Relaxed structures from a DFT study of randomly placed Sn atoms on Si sites in NiSi (Pnma); 6.2 per 100 lattice sites, or 12% of the Si sites

They can include metastable forms, forms that only their symmetry keeps from distorting, and reference structures, such as a clean host or a free molecule. Many lattices were held, and may come from another functional. Learned potentials proposed many of the starting structures, and made any amorphous part.

A periodic cell (96 Ni, 84 Si and 12 Sn atoms), relaxed in PBEsol with the lattice free:
192
Lattice="0.0009 6.6565 -11.3344 -10.5512 -6.6437 -5.6589 -10.5456 6.6371 5.6566" pbc="T T T"
Ni -10.551 -0.853 -15.186
Si -12.221 0.809 -14.633
Si -14.161 2.507 -13.67
Sn -8.907 2.497 -13.57
Ni -15.745 4.322 -13.181
Ni -10.607 0.717 -13.06
Ni -10.577 4.301 -13.067
Ni -5.373 4.252 -13.04
Ni -13.038 4.156 -12.506
Ni -13.104 0.824 -12.435
Ni -7.793 0.65 -12.316
Ni -7.836 4.324 -12.324
Si -11.545 -0.871 -11.759
Si -11.477 2.491 -11.826
Si -6.273 2.476 -11.8
Si -16.806 5.901 -11.788
Si -11.512 5.874 -11.761
Si -6.253 5.893 -11.719
Si -14.757 0.788 -10.97
Si -9.633 -2.387 -10.909
Si -9.577 0.794 -10.888
Si -9.584 4.171 -10.86
Si -4.414 4.197 -10.874
Sn -14.753 4.172 -10.761
Ni -13.237 -0.862 -10.262
Ni -7.954 2.47 -10.274
Ni -18.554 5.923 -10.329
Ni -7.927 -0.853 -10.238
Ni -13.097 2.366 -10.231
Ni -7.985 5.85 -10.235
Ni -2.791 5.841 -10.2
Ni -13.121 5.973 -10.202
Ni -10.52 -3.977 -9.557
Ni -10.586 -0.791 -9.563
Ni -10.567 2.455 -9.601
Ni -5.36 2.499 -9.593
Ni -10.596 5.82 -9.567
Ni -15.75 2.185 -9.487
Ni -5.361 5.796 -9.543
Ni -15.796 6.082 -9.545
Si -6.934 0.823 -8.978
Sn -17.401 4.123 -9.045
Si -12.192 4.142 -8.999
Si -6.994 4.151 -8.983
Si -12.232 -2.427 -8.923
Si -12.21 0.768 -8.917
Si -1.712 4.201 -8.943
Si -6.957 7.443 -8.912
Si -17.528 7.451 -8.945
Si -12.147 7.522 -8.919
Si -14.185 -0.762 -8.067
Si -8.813 -0.786 -8.08
Si -8.87 2.467 -8.064
Si -3.697 2.59 -8.068
Si -8.929 5.762 -8.065
Si -14.071 2.435 -8.011
Si -19.447 5.831 -8.038
Si -14.09 5.848 -8.02
Si -3.577 5.772 -8.046
Sn -14.233 9.094 -7.985
Si -8.826 9.09 -8.045
Ni -10.446 -2.303 -7.481
Ni -5.237 0.836 -7.452
Ni -10.507 4.093 -7.463
Ni -5.13 7.343 -7.524
Ni -10.418 10.65 -7.482
Ni -15.804 0.822 -7.353
Ni -10.485 0.791 -7.442
Ni -15.619 4.139 -7.36
Ni -5.304 4.196 -7.423
Ni -10.522 7.51 -7.378
Ni -15.867 7.34 -7.343
Ni -13.236 -2.326 -6.764
Ni -7.853 0.829 -6.77
Ni -13.093 4.135 -6.781
Ni -7.876 4.145 -6.762
Ni -8.033 7.347 -6.768
Ni -7.895 10.893 -6.784
Ni -7.833 -2.42 -6.724
Ni -13.136 0.796 -6.716
Ni -2.648 4.149 -6.731
Ni -18.443 4.245 -6.693
Ni -13.225 10.879 -6.692
Ni -13.054 7.357 -6.616
Sn -11.599 -4.147 -6.267
Si -6.214 -0.809 -6.151
Si -11.49 2.448 -6.158
Si -6.239 2.48 -6.151
Sn -6.3 9.076 -6.225
Sn -11.492 12.54 -6.225
Si -11.497 -0.812 -6.095
Si -16.782 2.552 -6.121
Si -11.464 5.732 -6.13
Si -6.292 5.859 -6.135
Si -11.559 9.199 -6.099
Si -16.711 5.713 -6.034
Si -9.604 0.786 -5.252
Si -9.548 4.082 -5.259
Si -9.529 -5.742 -5.162
Si -14.835 -2.523 -5.172
Si -9.541 -2.443 -5.205
Si -14.85 0.832 -5.191
Si -4.327 0.798 -5.219
Si -14.795 4.146 -5.226
Si -4.403 4.215 -5.211
Si -14.837 7.443 -5.179
Si -9.743 7.468 -5.187
Si -9.494 10.794 -5.223
Ni -8 2.344 -4.684
Ni -18.543 2.704 -4.659
Ni -13.335 9.287 -4.662
Ni -7.919 -4.112 -4.639
Ni -13.206 -0.815 -4.599
Ni -7.928 -0.795 -4.616
Ni -13.183 2.472 -4.628
Ni -2.772 2.686 -4.615
Ni -13.218 5.651 -4.618
Ni -8.047 6.01 -4.628
Ni -13.328 -4.21 -4.499
Ni -8.109 8.91 -4.534
Ni -5.274 2.391 -3.961
Ni -10.648 -4.114 -3.934
Ni -15.75 -0.907 -3.933
Ni -10.592 -0.834 -3.904
Ni -5.36 -0.826 -3.934
Ni -10.577 2.458 -3.947
Ni -15.766 2.601 -3.946
Ni -10.528 5.633 -3.937
Ni -15.813 5.791 -3.875
Ni -5.274 6.019 -3.948
Ni -10.534 9.317 -3.911
Sn -1.669 0.82 -3.373
Sn -17.455 0.854 -3.424
Sn -6.93 4.184 -3.397
Sn -12.165 7.506 -3.37
Si -12.232 -2.499 -3.338
Si -6.942 -2.44 -3.33
Si -12.2 0.833 -3.319
Si -6.959 0.825 -3.286
Si -12.214 4.076 -3.266
Si -17.459 4.183 -3.276
Si -6.995 7.454 -3.176
Si -3.729 -0.878 -2.355
Si -14.05 -0.819 -2.401
Si -8.864 -0.813 -2.402
Si -14.139 2.443 -2.432
Si -8.874 2.392 -2.408
Si -3.683 2.563 -2.351
Si -19.38 2.65 -2.371
Si -14.153 5.776 -2.311
Si -8.944 5.846 -2.291
Si -8.855 9.188 -2.308
Ni -20.742 0.885 -1.902
Ni -10.512 0.798 -1.775
Ni -10.422 4 -1.839
Ni -15.775 4.142 -1.775
Ni -10.525 10.801 -1.768
Ni -15.666 0.778 -1.729
Ni -5.308 0.848 -1.741
Ni -5.192 4.185 -1.657
Ni -10.381 7.68 -1.645
Ni -7.869 0.821 -1.059
Ni -2.899 0.813 -1.068
Ni -18.406 0.874 -1.054
Ni -13.097 0.865 -1.097
Ni -13.223 3.994 -1.107
Ni -13.268 7.654 -1.057
Ni -7.894 4.091 -1.043
Ni -7.868 7.492 -1.005
Si -16.785 2.467 -0.534
Si -11.455 2.461 -0.466
Sn -11.576 5.806 -0.532
Si -6.244 2.508 -0.431
Si -6.25 5.792 -0.42
Si -11.539 9.218 -0.391
Si -14.791 0.899 0.41
Si -14.951 4.048 0.423
Si -9.566 4.031 0.429
Si -9.588 0.815 0.456
Si -4.428 0.831 0.537
Si -9.533 7.537 0.574
Ni -13.151 2.511 1.02
Ni -8.025 5.68 0.984
Ni -7.933 2.438 1.099
Ni -13.427 5.592 1.104
Ni -16.004 2.419 1.661
Ni -10.556 2.464 1.762
Ni -5.327 2.507 1.805
Ni -10.465 5.672 1.773
Si -6.94 4.161 2.349
Si -12.178 4.14 2.404
Si -8.837 5.765 3.267

A periodic cell (96 Ni, 84 Si and 12 Sn atoms), relaxed in PBEsol with the lattice free:
192
Lattice="-0.003 -0.0027 -11.2285 -10.4146 -10.1672 -0.0049 -10.41 10.1624 -0.0005" pbc="T T T"
Si -9.461 -2.504 -10.758
Si -14.653 -2.442 -10.815
Si -14.68 0.846 -10.755
Si -4.143 0.816 -10.78
Si -14.632 4.153 -10.805
Si -9.486 4.261 -10.786
Si -9.511 7.636 -10.764
Si -9.501 -5.993 -10.736
Si -14.627 -5.945 -10.735
Si -4.23 -2.524 -10.727
Si -19.887 0.826 -10.727
Sn -9.53 0.863 -10.713
Ni -7.93 6.044 -10.26
Ni -7.871 -7.668 -10.176
Ni -7.898 -4.379 -10.24
Ni -13.045 -4.242 -10.241
Ni -13.084 -0.8 -10.165
Ni -7.82 -0.769 -10.175
Ni -2.592 -0.847 -10.161
Ni -13.052 2.514 -10.174
Ni -13.05 5.948 -10.197
Ni -18.266 -0.849 -10.148
Ni -7.921 2.546 -10.105
Ni -2.615 2.506 -10.109
Ni -15.565 -4.103 -9.625
Ni -10.502 -7.66 -9.472
Ni -5.141 -4.387 -9.546
Ni -10.444 -4.213 -9.546
Ni -15.668 -0.835 -9.478
Ni -5.138 -0.725 -9.487
Ni -15.619 2.53 -9.497
Ni -10.622 2.732 -9.516
Ni -10.503 5.912 -9.518
Ni -10.429 9.294 -9.482
Ni -10.565 -0.964 -9.426
Ni -5.101 2.411 -9.435
Si -12.109 -2.577 -8.971
Sn -6.778 -2.573 -8.968
Si -6.853 -5.992 -8.928
Si -12.07 -5.9 -8.943
Si -17.294 -2.565 -8.933
Si -12.093 0.846 -8.898
Si -6.818 0.84 -8.854
Si -1.639 0.806 -8.859
Si -17.26 0.866 -8.906
Si -12.16 4.289 -8.897
Sn -6.752 4.311 -8.934
Si -12.057 7.615 -8.916
Si -8.809 -7.643 -8.036
Si -13.947 -4.234 -8.045
Si -13.968 -0.852 -7.961
Si -8.831 -0.804 -7.971
Si -3.459 -0.827 -7.983
Si -13.868 2.53 -7.972
Si -8.855 5.929 -7.98
Si -8.781 -4.239 -7.947
Si -19.132 -0.886 -7.95
Si -3.509 2.518 -7.873
Si -13.943 5.926 -7.943
Sn -8.849 2.528 -7.763
Ni -10.33 -5.831 -7.48
Ni -15.549 -2.661 -7.504
Ni -10.306 -9.473 -7.42
Ni -10.402 -2.561 -7.387
Ni -15.504 0.995 -7.432
Ni -15.503 4.068 -7.44
Ni -10.391 7.654 -7.356
Ni -4.946 -2.405 -7.343
Ni -10.498 0.728 -7.321
Ni -5.149 0.822 -7.304
Ni -10.493 4.356 -7.324
Ni -5.059 4.215 -7.212
Ni -12.893 -2.574 -6.813
Ni -7.844 -6.073 -6.746
Ni -13.027 -5.822 -6.73
Ni -7.917 -2.421 -6.664
Ni -12.976 0.829 -6.68
Ni -2.631 0.751 -6.651
Ni -18.256 0.978 -6.727
Ni -12.978 4.248 -6.676
Ni -7.858 7.489 -6.713
Ni -12.926 7.63 -6.686
Ni -7.687 0.678 -6.586
Ni -7.77 4.395 -6.528
Sn -11.381 -7.627 -6.159
Si -11.326 -4.257 -6.158
Sn -6.2 -4.235 -6.24
Sn -16.634 -0.826 -6.197
Si -11.386 -0.907 -6.084
Si -0.94 -0.842 -6.067
Si -16.558 2.537 -6.073
Si -11.38 2.542 -6.115
Si -6.149 2.531 -6.063
Si -6.166 5.927 -6.072
Si -11.358 5.987 -6.062
Si -6.095 -0.908 -6.041
Si -14.663 -5.915 -5.071
Si -9.415 -5.921 -5.121
Si -9.533 -2.549 -5.13
Si -4.182 -2.539 -5.104
Si -19.841 0.812 -5.12
Si -9.468 0.806 -5.145
Si -4.291 0.836 -5.093
Si -14.633 0.893 -5.138
Si -14.65 4.2 -5.127
Si -9.51 4.269 -5.105
Si -9.496 7.633 -5.122
Sn -14.596 -2.594 -5.043
Ni -7.855 -7.631 -4.553
Ni -12.9 -4.398 -4.571
Ni -7.864 -0.906 -4.574
Ni -7.864 2.516 -4.573
Ni -13.045 2.564 -4.569
Ni -13.028 5.92 -4.592
Ni -7.909 -4.208 -4.504
Ni -2.625 -0.829 -4.548
Ni -13.006 -0.74 -4.527
Ni -7.907 5.976 -4.514
Ni -18.355 -0.863 -4.444
Ni -2.749 2.526 -4.45
Ni -10.5 -4.274 -3.961
Ni -15.869 -4.348 -3.854
Ni -5.315 -4.249 -3.899
Ni -5.211 -0.889 -3.864
Ni -10.494 -0.835 -3.895
Ni -15.673 2.509 -3.872
Ni -10.438 2.521 -3.909
Ni -10.471 5.955 -3.85
Ni -10.449 9.342 -3.855
Ni -10.384 -7.657 -3.809
Ni -15.692 -0.695 -3.77
Ni -5.272 2.538 -3.844
Si -12.023 -2.522 -3.361
Si -6.843 0.794 -3.36
Si -12.01 -6.056 -3.251
Si -6.855 -5.969 -3.305
Si -17.308 -2.512 -3.259
Si -6.83 -2.506 -3.282
Si -12.097 0.905 -3.292
Si -1.641 0.864 -3.275
Si -12.014 4.201 -3.324
Si -6.965 4.198 -3.292
Si -12.018 7.666 -3.311
Si -17.324 0.857 -3.241
Si -8.798 -0.906 -2.43
Si -3.48 -0.882 -2.363
Si -13.961 2.537 -2.358
Si -8.716 -7.648 -2.319
Sn -13.963 -4.233 -2.256
Si -19.191 -0.83 -2.287
Si -13.952 -0.79 -2.339
Si -8.771 2.498 -2.345
Si -3.576 2.524 -2.286
Si -8.778 5.99 -2.33
Sn -8.804 -4.225 -2.162
Sn -13.983 5.941 -2.227
Ni -5.072 0.697 -1.849
Ni -10.416 0.834 -1.85
Ni -10.362 4.241 -1.775
Ni -5.238 4.246 -1.786
Ni -10.364 -9.316 -1.736
Ni -10.414 -6.091 -1.675
Ni -15.652 -2.39 -1.74
Ni -10.467 -2.421 -1.721
Ni -5.222 -2.421 -1.679
Ni -15.585 0.868 -1.728
Ni -15.645 4.094 -1.728
Ni -10.368 7.649 -1.74
Ni -7.779 0.666 -1.236
Ni -18.209 -2.5 -1.055
Ni -2.519 0.809 -1.077
Ni -12.984 0.875 -1.07
Ni -7.858 4.313 -1.108
Ni -12.902 -6.08 -0.98
Ni -7.719 -6.091 -0.983
Ni -12.93 -2.39 -1.031
Ni -2.477 -2.401 -0.987
Ni -7.705 -2.346 -0.976
Ni -18.195 0.843 -1.028
Ni -12.904 4.114 -1.028
Si -6.157 -4.263 -0.501
Si -11.351 -4.24 -0.515
Si -11.412 -0.808 -0.47
Sn -6.2 2.453 -0.534
Si -11.375 2.554 -0.547
Si -11.358 5.936 -0.51
Si -6.181 5.976 -0.538
Si -11.356 -7.719 -0.417
Si -16.589 -0.793 -0.446
Si -6.082 -0.77 -0.405
Si -0.882 -0.816 -0.449
Si -16.545 2.471 -0.414

A periodic cell (96 Ni, 84 Si and 12 Sn atoms), relaxed in PBEsol with the lattice free:
192
Lattice="5.2563 0.0027 -11.2923 10.5209 6.6642 5.6482 5.2615 -13.335 0.0055" pbc="T T T"
Si 6.282 -2.541 -10.814
Sn 11.567 -12.503 -10.678
Ni 7.893 -7.411 -10.19
Ni 7.886 -4.214 -10.224
Ni 7.994 -0.994 -10.235
Ni 10.404 -10.662 -9.458
Ni 10.458 -7.521 -9.513
Ni 10.497 -4.19 -9.513
Ni 5.077 -1.018 -9.54
Si 8.832 0.875 -8.987
Si 8.795 -9.101 -8.916
Si 14.087 -9.076 -8.869
Si 8.886 -5.815 -8.883
Si 8.893 -2.615 -8.896
Si 12.165 -10.74 -7.994
Si 12.169 -7.514 -8.029
Si 6.969 -7.439 -7.989
Si 6.941 -4.206 -8.035
Si 12.059 -0.772 -8.019
Si 12.141 -4.188 -7.901
Sn 6.904 -0.875 -7.878
Sn 12.06 2.491 -7.881
Ni 10.489 -12.369 -7.388
Ni 10.526 -9.095 -7.392
Ni 15.772 -6.081 -7.372
Ni 10.562 -5.862 -7.36
Ni 5.216 -2.676 -7.397
Ni 10.545 -2.529 -7.364
Ni 15.722 -8.965 -7.32
Ni 10.38 0.722 -7.342
Ni 7.954 -9.099 -6.719
Ni 13.16 -9.102 -6.683
Ni 13.094 -5.941 -6.676
Ni 7.953 -5.798 -6.683
Ni 13.041 -2.329 -6.668
Ni 7.93 1.02 -6.663
Ni 18.489 -5.985 -6.58
Ni 7.99 -2.718 -6.632
Ni 13.218 0.674 -6.627
Ni 13.237 4.286 -6.588
Si 4.303 -0.848 -6.208
Si 9.546 -10.758 -6.114
Si 9.563 -7.47 -6.061
Sn 14.773 -4.1 -6.15
Si 14.851 2.464 -6.117
Si 9.552 2.586 -6.096
Si 14.89 5.797 -6.11
Si 9.608 -4.222 -6.038
Si 9.495 -0.91 -6.044
Si 14.774 -7.478 -5.928
Si 14.831 -0.797 -5.936
Si 6.246 -9.104 -5.253
Si 11.41 -9.096 -5.21
Si 6.232 -5.835 -5.191
Si 6.154 -2.618 -5.218
Si 11.428 -2.529 -5.156
Si 11.441 0.79 -5.197
Si 16.749 0.837 -5.161
Si 6.177 0.892 -5.205
Si 16.771 -5.872 -5.085
Si 11.458 -5.843 -5.11
Si 16.842 -2.407 -5.087
Si 11.494 4.233 -5.15
Ni 7.672 -0.979 -4.703
Ni 7.739 2.68 -4.654
Ni 7.874 -10.751 -4.6
Ni 7.841 -7.477 -4.597
Ni 18.387 -4.153 -4.565
Ni 2.71 -0.779 -4.58
Ni 13.12 2.433 -4.641
Ni 13.079 -7.503 -4.492
Ni 18.392 -7.507 -4.527
Ni 7.862 -4.195 -4.516
Ni 12.994 -4.148 -4.461
Ni 13.093 -0.848 -4.539
Ni 5.167 -0.849 -3.993
Ni 10.574 2.548 -3.966
Ni 10.43 -10.773 -3.918
Ni 5.246 -7.506 -3.91
Ni 10.48 -7.503 -3.868
Ni 5.241 -4.23 -3.857
Ni 10.551 -0.902 -3.907
Ni 15.755 2.497 -3.898
Ni 15.74 -7.494 -3.785
Ni 10.441 -4.165 -3.835
Ni 15.834 -4.11 -3.827
Ni 15.77 -0.812 -3.812
Sn 8.823 0.826 -3.418
Si 3.601 0.891 -3.367
Si 14.1 -9.203 -3.263
Si 8.829 -9.115 -3.282
Si 8.83 -5.872 -3.257
Si 14.133 -5.768 -3.251
Si 19.382 -5.823 -3.301
Si 3.612 -2.559 -3.328
Si 14.124 -2.506 -3.256
Si 8.812 -2.45 -3.289
Si 14.143 0.826 -3.312
Si 14.058 4.072 -3.346
Si 6.981 -10.796 -2.374
Si 6.909 -7.544 -2.412
Si 6.773 -0.84 -2.444
Si 12.272 -0.825 -2.399
Si 12.262 2.43 -2.429
Si 6.826 2.507 -2.409
Si 12.23 -7.526 -2.32
Si 17.492 -7.513 -2.338
Si 6.941 -4.169 -2.323
Si 12.136 -4.073 -2.322
Si 17.545 -4.119 -2.347
Si 1.798 -0.85 -2.313
Ni 10.601 3.964 -1.873
Ni 10.539 -9.13 -1.785
Ni 10.617 -5.953 -1.84
Ni 15.926 -5.682 -1.801
Ni 5.276 -2.562 -1.769
Ni 15.867 -2.474 -1.779
Ni 10.576 -2.288 -1.794
Ni 10.676 0.781 -1.764
Ni 15.839 0.839 -1.762
Ni 5.24 0.851 -1.808
Ni 5.305 -9.187 -1.747
Ni 5.342 -5.843 -1.73
Ni 2.775 0.862 -1.181
Ni 13.289 4.109 -1.2
Ni 13.106 -9.33 -1.078
Ni 7.912 -9.117 -1.073
Ni 7.827 -5.982 -1.089
Ni 18.486 -5.816 -1.081
Ni 13.134 -5.685 -1.099
Ni 2.716 -2.589 -1.088
Ni 13.192 -2.435 -1.071
Ni 7.804 -2.303 -1.105
Ni 7.755 0.791 -1.097
Ni 13.271 0.794 -1.103
Sn 14.794 -7.501 -0.57
Sn 9.441 -4.139 -0.616
Si 9.513 -10.773 -0.529
Si 9.554 -7.495 -0.467
Si 14.852 -4.095 -0.48
Si 4.304 -0.877 -0.536
Si 14.878 -0.837 -0.485
Si 9.498 2.335 -0.522
Si 4.369 -7.48 -0.426
Si 4.348 -4.197 -0.434
Si 9.5 -0.733 -0.426
Si 14.842 2.412 -0.42
Si 11.574 0.781 0.344
Si 11.399 -9.23 0.417
Si 11.475 -5.857 0.392
Si 6.028 0.845 0.406
Si 6.207 -9.149 0.451
Si 6.175 -5.892 0.479
Si 16.838 -5.741 0.461
Si 6.197 -2.508 0.482
Si 11.452 -2.401 0.463
Sn 11.589 4.012 0.524
Ni 13.07 -3.971 0.942
Ni 12.849 -7.57 0.993
Ni 7.679 -0.662 1.003
Ni 7.785 2.27 0.971
Ni 7.907 -10.655 1.107
Ni 7.841 -7.499 1.062
Ni 13.181 -0.837 1.056
Ni 13.231 2.284 1.125
Ni 7.701 -4.324 1.155
Ni 10.437 -7.491 1.729
Ni 10.455 -4.33 1.662
Ni 15.85 -4.02 1.714
Ni 5.161 -0.854 1.734
Ni 10.595 -0.653 1.742
Ni 5.09 2.534 1.655
Ni 16.012 -7.389 1.806
Ni 10.524 2.124 1.797
Sn 14.153 -5.83 2.233
Sn 8.894 -2.443 2.297
Sn 8.97 4.119 2.252
Si 8.808 -5.889 2.419
Si 14.167 -2.463 2.355
Si 8.81 0.734 2.44
Si 14.184 0.756 2.444
Si 12.169 -7.538 3.287
Si 12.319 -0.762 3.26
Si 12.228 2.389 3.307
Sn 12.114 -4.134 3.417
Ni 15.925 -5.798 3.925
Ni 10.687 -2.138 4.011
Ni 10.575 0.728 3.952
Ni 10.716 4.122 3.974
Ni 13.249 0.821 4.638
Ni 13.288 -2.344 4.661
Si 14.796 -4.159 5.189
